Computed values

SrCdO2 (R-3m)
functional: r2SCANh
volume per atom: 14.7 Å^3/atom

Mg₂HfNi₃ (No. 164)
functional: r²SCAN
volume per atom: 14.4 Å^3/atom